We ran r2SCAN on a thin (100)-oriented layer of PtB (about 8 Å thick, with palladium in place of the outermost platinum) and found that its calculated band gap is 0.00 eV.

We ran N12 on LiBa₂AgP₂ (P6̄m2) and found that its calculated band gap is 0.60 eV.